Computed values

| Crystal | Case | Theory | Remark | Result |
|---|---|---|---|---|
| isolated Zn adatom on H-passivated Si(111) with one H per top-layer Si atom | - | transition-state theory on rev-vdW-DF2 | the same calculation in r2SCAN+rVV10 missed its lab check on barriers; the prefactor is assumed, and may be tenfold off; only a scale, as the barrier is under 3 kT | hopping rate per path in the easiest direction at 25 °C 4.9e+12 s⁻¹; hopping rate per path in the easiest direction at 100 °C 6.5e+12 s⁻¹; hopping rate per path in the easiest direction at 250 °C 9.5e+12 s⁻¹; hopping rate per path in the easiest direction at 400 °C 1.3e+13 s⁻¹ |
| aqueous half-reaction [VOF4(OH)]²⁻ + H⁺ + e⁻ ⇌ [VOF4(H2O)]²⁻ | - | ωB97M-V/SMD//B3LYP-D4 with 12 explicit outer waters | the method's mean absolute error on like measurements is 0.19 V | E°_red (vs. SHE) 1.63 V |
| AlH(CH3)2Cl* + RuCl3* → Al(CH3)2Cl* + RuHCl3* step on the (100) surface of RuAl with Al termination | - | r²SCAN+rVV10//rev-vdW-DF2 | this method puts whole depositions too far uphill; a bond is so stretched that an adsorbate may be little more than its pieces | energy change of the surface reaction, each species adsorbed on its own -0.67 eV |
| α-Al<sub>2</sub>O<sub>3</sub> (0001) (hydroxylated, bridging OH: 15.3 nm⁻²) | surface O atom (bonded to H and Al, and to Al of the adsorbate; donating 2 H bonds to O; 0.2 Å above the adsorbate-free surface's top heavy atom) beside the adsorbed product of the step O-H* + O-AlMe2* → (O)2AlMe* + CH4 (earlier: AlMe3 monomer binds at O-H and loses Me as CH4), adsorbate coverage of 0.73 per nm² | r²SCAN on r²SCAN+rVV10 geometries | the product may have lower forms | ground-state QTAIM charge of O -1.55 e; O Bader charge (core-hole state, incl. hole charge) -0.95 e |